First-principles data

formula; method; remark; result; experiment
In0.875Ga0.125As/In0.8125Ga0.1875As0.75P0.25 on InAs0.75P0.25(110); HSE06 with spin–orbit coupling; -; "conduction-band edge of the second layer above that of the first layer 0.0765 eV; valence-band edge of the first layer above that of the second layer 0.0587 eV; calculated energy gap of the first layer 0.333 eV; calculated energy gap of the second layer 0.468 eV"; -
Al0.8125Ga0.1875As0.25Sb0.75/InAs0.75Sb0.25 on GaSb(001); HSE06 with spin–orbit coupling; -; "conduction-band edge of the second layer above that of the first layer -1.18 eV; valence-band edge of the first layer above that of the second layer -0.0865 eV; calculated energy gap of the first layer 1.32 eV; calculated energy gap of the second layer 0.0587 eV"; -
junction between AlxGa1−xN (x = 0.1875) and AlxGa1−xN (x = 0.3125), (0001) orientation, at the in-plane lattice constant of GaN; HSE06 with spin–orbit coupling; -; "conduction-band edge of the second layer above that of the first layer 0.141 eV; calculated energy gap of the first layer 3.57 eV; calculated energy gap of the second layer 3.80 eV"; -
junction between Si1−xGex (x = 0.59375) and Si1−xGex (x = 0.125), (110) orientation, at the in-plane lattice constant of Si; HSE06 with spin–orbit coupling; -; "conduction-band edge of the second layer above that of the first layer -0.104 eV; valence-band edge of the first layer above that of the second layer 0.504 eV; calculated energy gap of the first layer 0.616 eV; calculated energy gap of the second layer 1.02 eV"; -
junction between Si1−xGex (x = 0.65625) and Si1−xGex (x = 0.875), (001) orientation, at the in-plane lattice constant of Si0.25Ge0.75; HSE06 with spin–orbit coupling; -; "conduction-band edge of the second layer above that of the first layer 0.158 eV; valence-band edge of the first layer above that of the second layer -0.188 eV; calculated energy gap of the first layer 0.886 eV; calculated energy gap of the second layer 0.856 eV"; -
junction between SrZrxHf1−xO3 (x = 0.25) and SrHfxTi1−xO3 (x = 0.25), (001) orientation, at the in-plane lattice constant of PbHf0.25Ti0.75O3; a dielectric-dependent hybrid with spin–orbit coupling; this method failed a lab check: barrier for electrons; conduction-band edge of the second layer above that of the first layer -1.99 eV; -
junction between GaAs and InP, (001) orientation, at the in-plane lattice constant of In0.0625Ga0.9375As; HSE06 with spin–orbit coupling; -; "conduction-band edge of the second layer above that of the first layer -0.122 eV; valence-band edge of the first layer above that of the second layer 0.307 eV; calculated energy gap of the first layer 1.24 eV; calculated energy gap of the second layer 1.42 eV"; the interface of InP with GaAs: conduction band offset 0.43 eV (in size)
In0.375Ga0.625As/In0.625Ga0.375P on In0.375Ga0.625As(001); HSE06 with spin–orbit coupling; -; "conduction-band edge of the second layer above that of the first layer 0.391 eV; valence-band edge of the first layer above that of the second layer 0.368 eV; calculated energy gap of the first layer 0.743 eV; calculated energy gap of the second layer 1.50 eV"; -
junction between AlxGa1−xAs (x = 0.75) and AlxGa1−xAs (x = 0.25), (001) orientation, at the in-plane lattice constant of GaAs; HSE06 with spin–orbit coupling; -; "conduction-band edge of the second layer above that of the first layer -0.0474 eV; valence-band edge of the first layer above that of the second layer -0.290 eV; calculated energy gap of the first layer 1.96 eV; calculated energy gap of the second layer 1.62 eV"; -
junction between HgxCd1−xTe (x = 0.25) and CdSe1−xTex (x = 0.8125), (001) orientation, at the in-plane lattice constant of Cd0.625Mg0.375Te; HSE06 with spin–orbit coupling; -; "conduction-band edge of the second layer above that of the first layer 0.151 eV; valence-band edge of the first layer above that of the second layer 0.196 eV; calculated energy gap of the first layer 0.801 eV; calculated energy gap of the second layer 1.15 eV"; -
junction between Al0.75Ga0.25As0.4375P0.5625 and AlP, (001) orientation, at the in-plane lattice constant of AlP; HSE06 with spin–orbit coupling; -; "conduction-band edge of the second layer above that of the first layer -0.185 eV; valence-band edge of the first layer above that of the second layer 0.514 eV; calculated energy gap of the first layer 1.92 eV; calculated energy gap of the second layer 2.25 eV"; -
junction between GaAs and AlxGa1−xAs (x = 0.6875), (001) orientation, at the in-plane lattice constant of In0.0625Al0.9375As; HSE06 with spin–orbit coupling; -; "conduction-band edge of the second layer above that of the first layer 0.303 eV; valence-band edge of the first layer above that of the second layer 0.411 eV; calculated energy gap of the first layer 1.20 eV; calculated energy gap of the second layer 1.92 eV"; -
junction between Si1−xSnx (x = 0.03125) and Si1−xGex (x = 0.59375), (001) orientation, at the in-plane lattice constant of Si; HSE06 with spin–orbit coupling; -; "conduction-band edge of the second layer above that of the first layer 0.223 eV; valence-band edge of the first layer above that of the second layer -0.480 eV; calculated energy gap of the first layer 0.971 eV; calculated energy gap of the second layer 0.713 eV"; -
GaSb/In0.875Ga0.125As0.9375Sb0.0625 on GaSb(001); HSE06 with spin–orbit coupling; -; "conduction-band edge of the second layer above that of the first layer -0.882 eV; valence-band edge of the first layer above that of the second layer 0.467 eV; calculated energy gap of the first layer 0.589 eV; calculated energy gap of the second layer 0.175 eV"; -
junction between In0.375Al0.1875Ga0.4375As and InAs1−xPx (x = 0.75), (001) orientation, at the in-plane lattice constant of InP; HSE06 with spin–orbit coupling; -; "conduction-band edge of the second layer above that of the first layer -0.0508 eV; valence-band edge of the first layer above that of the second layer 0.218 eV; calculated energy gap of the first layer 0.926 eV; calculated energy gap of the second layer 1.09 eV"; -
junction between AlxGa1−xP (x = 0.9375) and GaP, (001) orientation, at the in-plane lattice constant of GaP; HSE06 with spin–orbit coupling; -; "conduction-band edge of the second layer above that of the first layer 0.572 eV; valence-band edge of the first layer above that of the second layer -0.557 eV; calculated energy gap of the first layer 2.20 eV; calculated energy gap of the second layer 2.22 eV"; -
In0.125Ga0.875As/In0.1875Al0.3125Ga0.5As0.875Sb0.125 on In0.25Al0.75As(001); HSE06 with spin–orbit coupling; -; "conduction-band edge of the second layer above that of the first layer 0.327 eV; valence-band edge of the first layer above that of the second layer 0.0469 eV; calculated energy gap of the first layer 0.903 eV; calculated energy gap of the second layer 1.28 eV"; -
junction between AlxGa1−xAs (x = 0.6875) and GaAs, (001) orientation, at the in-plane lattice constant of In0.625Ga0.375P; HSE06 with spin–orbit coupling; -; "conduction-band edge of the second layer above that of the first layer -0.325 eV; valence-band edge of the first layer above that of the second layer -0.412 eV; calculated energy gap of the first layer 1.88 eV; calculated energy gap of the second layer 1.14 eV"; -
junction between AlxGa1−xN (x = 0.25) and GaN, (10−10) orientation, at the in-plane lattice constant of ZnO; HSE06 with spin–orbit coupling; -; "conduction-band edge of the second layer above that of the first layer -0.236 eV; calculated energy gap of the first layer 3.43 eV; calculated energy gap of the second layer 3.05 eV"; the interface of GaN with Al0.25Ga0.75N: conduction band offset 0.36 eV (in size)
PbHfO3/BiAl0.5Y0.5O3 on KTa0.75Nb0.25O3(001); a dielectric-dependent hybrid with spin–orbit coupling; this method failed a lab check: barrier for electrons; conduction-band edge of the second layer above that of the first layer 0.231 eV; -
junction between Hg0.25Mg0.75Se0.75Te0.25 and In0.1875Al0.8125As0.375Sb0.625, (110) orientation, at the in-plane lattice constant of GaSb; HSE06 with spin–orbit coupling; this method failed a lab check: barrier for electrons; conduction-band edge of the second layer above that of the first layer 0.805 eV; -
junction between PbSnxTi1−xO3 (x = 0.5) and KTaO3, (001) orientation, at the in-plane lattice constant of SrSnO3; a dielectric-dependent hybrid with spin–orbit coupling; this method failed a lab check: barrier for electrons; conduction-band edge of the second layer above that of the first layer -0.221 eV; -
junction between In0.0625Ga0.9375As0.6875Sb0.3125 and AlAs1−xSbx (x = 0.25), (110) orientation, at the in-plane lattice constant of AlAs0.5625Sb0.4375; HSE06 with spin–orbit coupling; -; "conduction-band edge of the second layer above that of the first layer 0.529 eV; valence-band edge of the first layer above that of the second layer 0.510 eV; calculated energy gap of the first layer 0.561 eV; calculated energy gap of the second layer 1.60 eV"; -
junction between ZnxCd1−xSe (x = 0.3125) and Zn0.25Cd0.4375Mg0.3125S0.375Se0.625, (001) orientation, at the in-plane lattice constant of CdS; HSE06 with spin–orbit coupling; -; "conduction-band edge of the second layer above that of the first layer 0.360 eV; valence-band edge of the first layer above that of the second layer 0.462 eV; calculated energy gap of the first layer 1.55 eV; calculated energy gap of the second layer 2.37 eV"; -
Cd0.5625Mg0.4375Se/MgTe on CdSe0.6875Te0.3125(001); HSE06 with spin–orbit coupling; -; "conduction-band edge of the second layer above that of the first layer 1.36 eV; valence-band edge of the first layer above that of the second layer -0.392 eV; calculated energy gap of the first layer 2.05 eV; calculated energy gap of the second layer 3.01 eV"; -
junction between InAs and InxAl1−xSb (x = 0.125), (110) orientation, at the in-plane lattice constant of InAs; HSE06 with spin–orbit coupling; -; "conduction-band edge of the second layer above that of the first layer 1.25 eV; valence-band edge of the first layer above that of the second layer -0.382 eV; calculated energy gap of the first layer 0.300 eV; calculated energy gap of the second layer 1.16 eV"; -
GaAs0.875P0.125/In0.125Ga0.875P0.8125Sb0.1875 on GaAs0.875P0.125(001); HSE06 with spin–orbit coupling; -; "conduction-band edge of the second layer above that of the first layer 0.244 eV; valence-band edge of the first layer above that of the second layer 0.0188 eV; calculated energy gap of the first layer 1.47 eV; calculated energy gap of the second layer 1.73 eV"; -
junction between Ge and Si1−xGex (x = 0.65625), (001) orientation, at the in-plane lattice constant of Ge0.875Sn0.125; HSE06 with spin–orbit coupling; -; "conduction-band edge of the second layer above that of the first layer -0.155 eV; valence-band edge of the first layer above that of the second layer 0.162 eV; calculated energy gap of the first layer 0.401 eV; calculated energy gap of the second layer 0.408 eV"; -
junction between AlxGa1−xAs (x = 0.1875) and In0.5Al0.4375Ga0.0625As, (001) orientation, at the in-plane lattice constant of In0.375Al0.625As; HSE06 with spin–orbit coupling; -; "conduction-band edge of the second layer above that of the first layer 0.00507 eV; valence-band edge of the first layer above that of the second layer 0.235 eV; calculated energy gap of the first layer 1.10 eV; calculated energy gap of the second layer 1.34 eV"; -
junction between BaxCa1−xZrO3 (x = 0.5) and SrxPb1−xHfO3 (x = 0.5), (001) orientation, at the in-plane lattice constant of KTa0.75Nb0.25O3; a dielectric-dependent hybrid with spin–orbit coupling; this method failed a lab check: barrier for electrons; conduction-band edge of the second layer above that of the first layer -0.446 eV; -
junction between ZnxMg1−xSe (x = 0.6875) and ZnSe, (001) orientation, at the in-plane lattice constant of GaAs; HSE06 with spin–orbit coupling; -; "conduction-band edge of the second layer above that of the first layer -0.0438 eV; valence-band edge of the first layer above that of the second layer -0.229 eV; calculated energy gap of the first layer 2.59 eV; calculated energy gap of the second layer 2.32 eV"; -
GaAs0.5625Sb0.4375/In0.125Al0.125Ga0.75As on GaAs(001); HSE06 with spin–orbit coupling; -; "conduction-band edge of the second layer above that of the first layer -0.181 eV; valence-band edge of the first layer above that of the second layer 0.595 eV; calculated energy gap of the first layer 0.866 eV; calculated energy gap of the second layer 1.28 eV"; -